{"formula": "amorphous MoO3 with 4.1 OH per nm² (a model of molybdenum's native oxide)", "case": "reaction Ru(cymene)(chd) → Ru(cymene)* + chd (Ru(cymene)(chd) = (1,3-cyclohexadiene)(p-cymene)ruthenium), 1.46 nm² cell", "xc": "r²SCAN+rVV10", "remark": "this method missed its lab check on barriers; a lower path may exist; from a constrained structure, not a true saddle; its electronic state is in doubt; one patch of a glass that a learned potential made", "activation energy Ea referenced to the adsorbed state [eV]": 1.59, "ΔETS (vs. separated reactants) [eV]": -0.38}